First-principles data

| crystal | system | functional | remark | result |
|---|---|---|---|---|
| BPSG with an atomic ratio B:P:Si = 3:2:14 (modeled as Si$_{28}$B$_{6}$P$_{4}$O$_{75}$) | reaction B-O + HBr → B-Br + H-O of one molecule with one B-O bond, at one 1.35 Å bond picked for a low product, with the attacked B bonded to 3 O, and the leaving O to 1 B and 1 Si at an angle of 134° to the bond | r2SCAN on r2SCAN+rVV10 geometries | barely checked against measurements; the glass is a bond-switching model; probably about 0.2 eV too low, to judge by coupled cluster on molecules; the attacked bond doesn't fully break | transition-state energy (relative to the free gas and the empty glass) 1.12 eV; activation barrier (from the molecule's lowest state beside the bond) 0.64 eV |
| hydrogenated amorphous silicon carbonitride (SiCN:H) with 21% H (modelled as Si46N32C26H28) | reaction Si-N + HCl → Si-Cl + H-N of one molecule with one Si-N bond, at one 1.73 Å bond picked as typical, with the attacked Si bonded to 2 N and 2 C, and the leaving N to 3 Si at angles of 121° and 122° to the bond | rev-vdW-DF2 on r2SCAN+rVV10 geometries | barely checked against measurements; the glass is a bond-switching model; this glass's gap and easiest reactions may be those of defects; probably about 0.2 eV too low, to judge by coupled cluster on molecules; the attacked bond doesn't fully break | transition-state energy (relative to the free gas and the empty glass) 1.91 eV; activation barrier (from the molecule's lowest state beside the bond) 0.82 eV |
| amorphous organosilicate dielectric (SiCOH) with a CH$_{2}$ bridge fraction of 0.25 (model composition Si$_{32}$C$_{16}$O$_{48}$H$_{32}$) | reaction Si-O + CH3OH → Si-OCH3 + H-O of one molecule with one Si-O bond, at one 1.62 Å bond picked as typical, with the attacked Si bonded to 3 O and 1 C, and the leaving O to 2 Si at an angle of 133° to the bond | r2SCAN+rVV10 | barely checked against measurements; the glass is a bond-switching model; probably about 0.2 eV too low, to judge by coupled cluster on molecules; the highest of 2 saddles | transition-state energy (relative to the free gas and the empty glass) 1.87 eV; activation barrier (from the molecule's lowest state beside the bond) 2.57 eV |
| hydroxylated wurtzite-structure ZnO(10-10) slab with 3.0 on-top OH, 3.0 bridging OH and 3.0 H$_{2}$O per nm² | reaction O-H* + InMe3 → O-InMe2* + CH4 (first ligand exchange), 1.34 nm² cell | HSE06-D3(BJ)//r2SCAN+rVV10 | r2SCAN+rVV10 missed its lab check on barriers | transition-state energy (relative to the separated reactants) -0.35 eV; reverse barrier (from the adsorbed products) 1.94 eV |
| non-crystalline GeSe$_{2}$ | reaction Se-Se + HBr → Se-Br + H-Se of one molecule with one Se-Se bond, at one 2.36 Å bond picked as typical, with the attacked Se bonded to 1 Ge and 1 Se, and the leaving Se to 1 Se and 1 Ge at an angle of 101° to the bond | PBE0-D3(BJ) on r2SCAN+rVV10 geometries | barely checked against measurements; a learned potential made the glass; other bonds change too; probably about 0.2 eV too low, to judge by coupled cluster on molecules | transition-state energy (relative to the free gas and the empty glass) 1.15 eV; activation barrier (from the molecule's lowest state beside the bond) 1.44 eV |
| non-crystalline WO$_{3}$ | reaction W-O + HF → W-F + H-O of one molecule with one W-O bond, mean over 3 typical bonds | PBE0-D3(BJ) on r2SCAN+rVV10 geometries | barely checked against measurements; a learned potential made the glass; its cells are open ones, with large voids; probably about 0.2 eV too low, to judge by coupled cluster on molecules; the search is unsure in glasses with a metal; at some sites the attacked bond doesn't fully break | transition-state energy (relative to the free gas and the empty glass) 0.74 eV |
| non-crystalline Ta$_{3}$N$_{5}$ | reaction Ta-N + NH3 → Ta-NH2 + H-N of one molecule with one Ta-N bond, at one 2.06 Å bond picked as typical, with the attacked Ta bonded to 5 N, and the leaving N to 4 Ta at angles of 100°, 112° and 134° to the bond | r2SCAN+rVV10 | barely checked against measurements; a learned potential made the glass; other bonds change too; probably about 0.2 eV too low, to judge by coupled cluster on molecules; the search is unsure in glasses with a metal; the attacked bond doesn't fully break | transition-state energy (relative to the free gas and the empty glass) 2.24 eV |
| non-crystalline ZrO$_{2}$ | reaction Zr-O + H2S → Zr-SH + H-O of one molecule with one Zr-O bond, lowest found in a search over such bonds | r2SCAN on r2SCAN+rVV10 geometries | barely checked against measurements; a learned potential made the glass; probably about 0.2 eV too low, to judge by coupled cluster on molecules; the search is unsure in glasses with a metal; the molecule may have easier ways to react; the attacked bond doesn't fully break | transition-state energy (relative to the free gas and the empty glass) 1.50 eV |
| amorphous H$_{12}$Si$_{108}$ (a-Si:H, 10 at.% H) | reaction Si-Si + H2S → Si-SH + H-Si of one molecule with one Si-Si bond, at one 2.41 Å bond picked as typical, with the attacked Si bonded to 4 Si, and the leaving Si to 4 Si at angles of 90°, 107° and 118° to the bond | r2SCAN+rVV10 | barely checked against measurements; a learned potential made the glass; some cells of the glass have a lower form; probably about 0.2 eV too low, to judge by coupled cluster on molecules | transition-state energy (relative to the free gas and the empty glass) 1.58 eV |
| In-adatom-stabilized clean InN(0001)-(2×2) surface | reaction HCl(g) → Cl* + H* (dissociative adsorption; Cl goes to the In adatom and H to the In rest atom) at an adatom and the nearest rest atom (bare In and bare In), 1.30 nm² cell | RPBE//r2SCAN+rVV10 | r2SCAN+rVV10 missed its lab check on barriers; a barrierless path may exist; its electronic state is in doubt; the path was followed in a higher electronic state | transition-state energy (relative to the separated reactants) 0.17 eV; reverse barrier 1.54 eV |
| non-crystalline As$_{2}$Se$_{3}$ | reaction Se-Se + HCl → Se-Cl + H-Se of one molecule with one Se-Se bond, at one 2.35 Å bond picked as typical, with the attacked Se bonded to 1 Se and 1 As, and the leaving Se to 1 Se and 1 As at an angle of 103° to the bond | rev-vdW-DF2 on r2SCAN+rVV10 geometries | barely checked against measurements; a learned potential made the glass; other bonds change too; probably about 0.2 eV too low, to judge by coupled cluster on molecules | transition-state energy (relative to the free gas and the empty glass) 1.17 eV; activation barrier (from the molecule's lowest state beside the bond) 1.39 eV |
| amorphous Zn2SiO4 | reaction Si-O + H2 → Si-H + H-O of one molecule with one Si-O bond, at one 1.6 Å bond picked for a low transition state, with the attacked Si bonded to 4 O, and the leaving O to 1 Si and 1 Zn at an angle of 109° to the bond | r2SCAN on r2SCAN+rVV10 geometries | barely checked against measurements; a learned potential made the glass; probably about 0.2 eV too low, to judge by coupled cluster on molecules; the search is unsure in glasses with a metal; reducing the cations instead may be far more favourable; the highest of 2 saddles; a higher saddle may lie on the way | transition-state energy (relative to the free gas and the empty glass) 1.31 eV |
| non-crystalline LaAlO$_{3}$ | reaction Al-O + CH3OH → Al-OCH3 + H-O of one molecule with one Al-O bond, lowest found in a search over such bonds | r2SCAN+rVV10 | barely checked against measurements; a learned potential made the glass; probably about 0.2 eV too low, to judge by coupled cluster on molecules; the search is unsure in glasses with a metal; the molecule may have easier ways to react; the attacked bond doesn't fully break | transition-state energy (relative to the free gas and the empty glass) 0.46 eV |
| a-Si$_{3}$N$_{4}$ surface model with 4.3 NH$_{2}$ sites and 4.3 NH sites per nm² | etch step (*N)2(*NH)Si(NH2) + HF(g) + NH3(g) → (*N)(*NH)SiF(NH2) + *NH + NH3(g) (HF breaking the Si-N back bond (to *N), with NH3 as the proton's relay), at the Si that starts bonded to N at 1.71, N at 1.71, N at 1.81 and N at 1.85 Å, whose 1.81 Å bond breaks, 1.16 nm² cell | HSE06-D3(BJ)//r2SCAN+rVV10 | r2SCAN+rVV10 missed its lab check on barriers; a lower path may exist; its edge-sharing tetrahedra may be unusually reactive; one patch of a glass that a learned potential made; one site of one small amorphous model; the surface is metastable, as it has a lower form | transition-state energy (relative to the separated reactants) 0.53 eV; reverse barrier (from the adsorbed products) 1.06 eV |
| amorphous SiBCN with 8% H (modelled as Si28B24N54C8H10) | reaction B-C + CH3OH → B-OCH3 + H-C of one molecule with one B-C bond, at one 1.65 Å bond picked for a low transition state, with the attacked B bonded to 2 N and 1 C, and the leaving C to 3 B and 1 Si at angles of 103°, 113° and 117° to the bond | rev-vdW-DF2 on r2SCAN+rVV10 geometries | barely checked against measurements; the glass is a bond-switching model; this glass's gap and easiest reactions may be those of defects; probably about 0.2 eV too low, to judge by coupled cluster on molecules | transition-state energy (relative to the free gas and the empty glass) 0.89 eV; activation barrier (from the molecule's lowest state beside the bond) 1.61 eV |
| amorphous GeSe | reaction Ge-Se + CH3OH → Ge-OCH3 + H-Se of one molecule with one Ge-Se bond, lowest found in a search over such bonds | r2SCAN+rVV10 | barely checked against measurements; a learned potential made the glass; probably about 0.2 eV too low, to judge by coupled cluster on molecules; a higher saddle may lie on the way | transition-state energy (relative to the free gas and the empty glass) 0.50 eV |